Simulation summary

bare Cu(111) surface, reaction HfCp(OMe)3 → Hf(C5H5)(OMe)2* + OMe* (HfCp(OMe)3 = (cyclopentadienyl)trimethoxohafnium) at a full inhibitor layer of aniline (bound by aniline → C6H6N* + ½ H2; 5.4 per nm²), less one molecule per cell,, at a gas pressure of 10 Pa, in a 1.48 nm² simulation cell / transition-state theory on rev-vdW-DF2//r2SCAN+rVV10 (remark: not checked against measurements; a structure isn't fully relaxed; from a constrained structure, not a true saddle; with estimated vibrations) / log10 of the rate constant of the reaction from the adsorbed state in s⁻¹ (250 °C) -15.5
OH-terminated amorphous SiO2 (4.1 OH nm⁻²), reaction O-[C3H9Si]* + Cu(hfac)2 → O-Cu(hfac)* + [C3H9Si]hfac (Cu(hfac)2 = bis(hexafluoroacetylacetonato)copper) at a full inhibitor layer of (dimethylamino)trimethylsilane (bound by SiMe3(NMe2) + H* → SiC3H9* + C2H7N; 2.8 per nm²), at a gas pressure of 10 Pa, in a 1.45 nm² simulation cell / transition-state theory on HSE06-D3(BJ)//r2SCAN+rVV10 (remark: not checked against measurements; crowded by its periodic images; one patch of a glass that a learned potential made; the slab has a lower form; with estimated vibrations) / log10 of the rate constant of the reaction from the adsorbed state in s⁻¹ (250 °C) -14.8
bare W(110) surface, reaction [C8H17O3P]H* + HfCl4 → [C8H17O3P]HfCl3* + HCl at a full inhibitor layer of octylphosphonic acid (bound by OctPO3H2 → PC8H18O3* + ½ H2; 5.4 per nm²), less one molecule per cell,, at a gas pressure of 10 Pa, in a 1.48 nm² simulation cell / transition-state theory on optB88-vdW//r2SCAN+rVV10 (remark: not checked against measurements; from a constrained structure, not a true saddle; the reference layer relaxed to a lower form; the top may be a constrained point on the way into the layer; with estimated vibrations) / log10 of the rate constant of the reaction from the adsorbed state in s⁻¹ (250 °C) -19.4
bare Ru(0001) surface, reaction Hf(MeCp)2Me2 → Hf(MeCp)Me2* + MeCp* (Hf(MeCp)2Me2 = dimethylbis(methylcyclopentadienyl)hafnium) at a full inhibitor layer of aniline (bound by aniline → C6H6N* + ½ H2; 1.9 per nm²), less one molecule per cell,, at a gas pressure of 10 Pa, in a 1.57 nm² simulation cell / transition-state theory on optB88-vdW//r2SCAN+rVV10 (remark: not checked against measurements; from a constrained structure, not a true saddle; other bonds change too; with estimated vibrations) / log10 of the rate constant of the reaction from the adsorbed state in s⁻¹ (250 °C) 11.8
Mo(110) with a (2×1) array of threefold-coordinated O adatoms at a coverage of 0.5 ML, reaction MoO2Cl2 → MoO2Cl* + Cl* at a full inhibitor layer of aniline (bound by aniline → C6H6N* + ½ H2; 3.9 per nm²), less one molecule per cell,, at a gas pressure of 10 Pa, in a 1.82 nm² simulation cell / transition-state theory on rev-vdW-DF2//r2SCAN+rVV10 (remark: not checked against measurements; a higher saddle may lie on the way; the inhibitors move aside, over an unknown barrier; with estimated vibrations) / log10 of the rate constant of the reaction from the adsorbed state in s⁻¹ (400 °C) 2.0
amorphous HfO2 bearing 6.7 fluorine atoms per square nanometer, reaction HfCl4 → HfCl3* + Cl* at a full inhibitor layer of aniline (bound by aniline → aniline*; 3.3 per nm²), less one molecule per cell,, at a gas pressure of 10 Pa, in a 1.19 nm² simulation cell / transition-state theory on rev-vdW-DF2//r2SCAN+rVV10 (remark: not checked against measurements; a lower path may exist; from a constrained structure, not a true saddle; one patch of a glass that a learned potential made; the rate leaves out the wait in a deeper state, so may be far too fast; the slab has a lower form; the top may be a constrained point on the way into the layer; the top of the way in, as none of the reaction's own was located; with estimated vibrations) / log10 of the rate constant of the reaction from the adsorbed state in s⁻¹ (250 °C) 7.8
H-terminated Si(110) (one H per top-layer Si atom), reaction Si-H* + MoOCl4 → Si-(MoOCl4·H)*, at a gas pressure of 10 Pa, in a 1.25 nm² simulation cell / transition-state theory on optB88-vdW//r2SCAN+rVV10 (remark: r2SCAN+rVV10 missed its lab check on sticking probabilities; an electron probably moves on adsorption; the path was followed in a higher electronic state; with estimated vibrations) / log10 of the rate constant of the reaction from the adsorbed state in s⁻¹ (250 °C) 3.3
Co(0001) at full monolayer H* coverage on fcc sites, reaction MoO2Cl2 → MoOCl2* + O*, at a gas pressure of 10 Pa, in a 0.84 nm² simulation cell / transition-state theory on optB88-vdW//r2SCAN+rVV10 (remark: r2SCAN+rVV10 missed its lab check on sticking probabilities; another reaction may be faster; from a constrained structure, not a true saddle; with estimated vibrations) / log10 of the rate constant of the reaction from the adsorbed state in s⁻¹ (250 °C) -13.3
pristine TiN(100), reaction [C2H6N]* + RuCpEt(CO)2 → [C2H6N]Ru(C5H5)Et(CO)* + CO (RuCpEt(CO)2 = dicarbonyl(cyclopentadienyl)(ethyl)ruthenium) at a full inhibitor layer of bis(dimethylamino)dimethylsilane (bound by SiMe2(NMe2)2 → SiC4H12N* + C2H6N*; 1.1 per nm²), less one molecule per cell,, at a gas pressure of 10 Pa, in a 1.78 nm² simulation cell / transition-state theory on optB88-vdW//r2SCAN+rVV10 (remark: not checked against measurements; an unconfirmed saddle; with estimated vibrations) / log10 of the rate constant of the reaction from the adsorbed state in s⁻¹ (250 °C) -9.2
Si0.5Ge0.5(100)-(2×1), with one H on each dimer atom, reaction Ge-H* + MoF6 → Ge-F* + MoHF5, 1.22 nm² cell, gas at 10 Pa / transition-state theory on HSE06-D3(BJ)//r2SCAN+rVV10 (remark: r2SCAN+rVV10 missed its lab check on sticking probabilities; a higher saddle may lie on the way; an electron probably moves on adsorption; its electronic state is in doubt; one random arrangement of the alloy; the path was followed in a higher electronic state; with estimated vibrations) / log10 of the rate constant of the reaction from the adsorbed state in s⁻¹ (250 °C) 2.0
a-MoO3 surface (4.1 OH nm⁻²) representing the native oxide of molybdenum, reaction O-H* + Ru(EtCp)2 → O-Ru(EtCp)* + EtCpH (Ru(EtCp)2 = bis(ethylcyclopentadienyl)ruthenium) at a full inhibitor layer of 3-hexyne (bound by hexyne + H* → C6H11*; 2.7 per nm²), at a gas pressure of 10 Pa, in a 1.46 nm² simulation cell / transition-state theory on rev-vdW-DF2//r2SCAN+rVV10 (remark: not checked against measurements; a higher saddle may lie on the way; a lower path may exist; from a constrained structure, not a true saddle; one patch of a glass that a learned potential made; with estimated vibrations) / log10 of the rate constant of the reaction from the adsorbed state in s⁻¹ (250 °C) -11.8
amorphous Al2O3 with 7.2 OH per nm², reaction SiMe2(NMe2)2 → SiMe2(NMe2)* + NMe2* (with one of the surface's OH pulled off it and onto the Si in the product's settled form, so that the unit has no bond to the surface; SiMe2(NMe2)2 = bis(dimethylamino)dimethylsilane), 1.11 nm² cell, gas at 10 Pa / transition-state theory on rev-vdW-DF2//r2SCAN+rVV10 (remark: this method missed its lab check on sticking probabilities; one patch of a glass that a learned potential made; other bonds change too; the saddle covers only part of the step; the slab has a lower form; with estimated vibrations) / log10 of the rate constant of the reaction from the adsorbed state in s⁻¹ (250 °C) -4.6
wurtzite CoO(0001) with 5.7 bridging OH per nm² (a model of cobalt's native oxide), reaction Ru(tmm)(CO)3 → C7H5O3Ru* + H* (by C-H scission, and then H2O leaves to the gas; Ru(tmm)(CO)3 = tricarbonyl(trimethylenemethane)ruthenium) at a full inhibitor layer of butanethiol (bound by BuSH + OH* → C4H9S* + H2O; 5.7 per nm²), less one molecule per cell,, 1.40 nm² cell, gas at 10 Pa / transition-state theory on HSE06-D3(BJ)//r2SCAN+rVV10 (remark: not checked against measurements; from a constrained structure, not a true saddle; the highest top is that of the by-product's leaving; the true top may be higher; with estimated vibrations) / log10 of the rate constant of the reaction from the adsorbed state in s⁻¹ (250 °C) -21.8
disordered RuO2 layer on Ru(0001), with 3.8 OH per nm² (a model of ruthenium's native oxide), reaction MoCl5 → MoCl4* + Cl* at a full inhibitor layer of butanethiol (bound by BuSH + OH* → C4H9S* + H2O; 3.8 per nm²), less one molecule per cell,, at a gas pressure of 10 Pa, in a 1.57 nm² simulation cell / transition-state theory on optB88-vdW//r2SCAN+rVV10 (remark: not checked against measurements; from a constrained structure, not a true saddle; its electronic state is in doubt; one patch of a glass that a learned potential made; the adsorbed precursor is ionized, so this holds only at about one per cell; the reference layer relaxed to a lower form; the top may be a constrained point on the way into the layer; with estimated vibrations) / log10 of the rate constant of the reaction from the adsorbed state in s⁻¹ (400 °C) 9.5
non-crystalline Si3N4 with 4.3 surface NH2 and 4.3 surface NH per square nanometer, reaction [C6H5O]* + Hf(NMe2)4 → NMe2* + [C6H5O]Hf(NMe2)3 (Hf(NMe2)4 = tetrakis(dimethylamido)hafnium) at a full inhibitor layer of phenol (bound by phenol → C6H5O* + H*; 1.7 per nm²), at a gas pressure of 10 Pa, in a 1.16 nm² simulation cell / transition-state theory on ωB97M-V//r2SCAN+rVV10 (remark: not checked against measurements; from a constrained structure, not a true saddle; its edge-sharing tetrahedra may be unusually reactive; one patch of a glass that a learned potential made; the slab has a lower form; with estimated vibrations) / log10 of the rate constant of the reaction from the adsorbed state in s⁻¹ (250 °C) -6.5
bare C54-TiSi2(001), reaction RuCpEt(CO)2 → C9H9O2Ru* + H* (by C-H scission; RuCpEt(CO)2 = dicarbonyl(cyclopentadienyl)(ethyl)ruthenium), 1.57 nm² cell, gas at 10 Pa / transition-state theory on optB88-vdW//r2SCAN+rVV10 (remark: r2SCAN+rVV10 missed its lab check on sticking probabilities; a bond of the adsorbed molecule is much longer than in the gas; includes a rearrangement of the surface; the slab has a lower form) / log10 of the rate constant of the reaction from the adsorbed state in s⁻¹ (250 °C) 6.7